First-principles data

PBEsol run on Zr-Fe-Ir-In compound ZrFeIrIn (F-43m, cubic) finished: bulk modulus B = 197 GPa
PBEsol run on Y2Fe2BC (Imma, orthorhombic) finished: bulk modulus B = 85 GPa
PET-OMAD-S (machine-learned potential) run on La3YSc2Se3S3 (Cm, monoclinic) finished: bulk modulus B = 79 GPa
MACE-MPA-0 (machine-learned potential) run on Hf-Ni compound Hf3Ni (P4/mmm, tetragonal) finished: bulk modulus B = 114 GPa
PBEsol run on hafnium titanium selenide (HfTiSe4) (Pmn21, orthorhombic) finished: bulk modulus B = 38 GPa
PET-OMAD-S (machine-learned potential) run on Pt-Rh-Cu-Al compound PtRh3Cu2Al6 (I4mm, tetragonal) finished: bulk modulus B = 163 GPa
HSE06 run on In2SbS (P4/mmm, tetragonal) finished: bulk modulus B = 61 GPa
PBEsol run on Ba-Au-Sn compound BaAuSn (P63/mmc, hexagonal) finished: bulk modulus B = 47 GPa
PBEsol run on yttrium scandium indium nitride (YScIn2N4) (I4/mmm, tetragonal) finished: bulk modulus B = 179 GPa
PET-MAD-S 1.6 (machine-learned potential) run on Ti-Pd-Sn compound TiPd2Sn (I4/mmm, tetragonal) finished: bulk modulus B = 136 GPa
PBEsol run on NaLiAu2Pb2Te4 (P2, monoclinic) finished: bulk modulus B = 27 GPa
PBEsol run on K-Li-Mg-Bi compound KLiMg2Bi2 (P4mm, tetragonal) finished: bulk modulus B = 18 GPa
r2SCAN run on Ti-Ta-Mo-Al compound TiTaMoAl (F-43m, cubic) finished: bulk modulus B = 182 GPa
HSE06 run on Sc-Co-Ga compound Sc3Co2Ga (P4/mmm, tetragonal) finished: bulk modulus B = 88 GPa
PBEsol run on Ba-Cd-Al compound BaCdAl (I4/mmm, tetragonal) finished: bulk modulus B = 25 GPa
PET-OMAD-S+D3(BJ) (machine-learned potential) run on In3AlGa2P5Bi (Cm, monoclinic) finished: bulk modulus B = 68 GPa
r2SCAN run on beryllium mercury telluride (BeHg3Te4) (I-42m, tetragonal) finished: bulk modulus B = 44 GPa
PBEsol run on NbTiMo4 (Cmmm) finished: bulk modulus B = 229 GPa
LDA run on CaCu2SiS4 (I-42m, tetragonal) finished: bulk modulus B = 70 GPa
MACE-MPA-0 (machine-learned potential) run on Y3IrZn2 (P4/mmm) finished: bulk modulus B = 75 GPa
PBEsol run on NbW3CN3 (P3m1, trigonal) finished: bulk modulus B = 382 GPa
PBEsol run on Rb2HgGeSe4 (I-42m) finished: bulk modulus B = 22 GPa
PET-OMat-S (machine-learned potential) run on Ru-Pt-Al compound Ru2PtAl3 (Cmmm, orthorhombic) finished: bulk modulus B = 195 GPa
r2SCAN run on Nb6V4CrFe (C2/m) finished: bulk modulus B = 191 GPa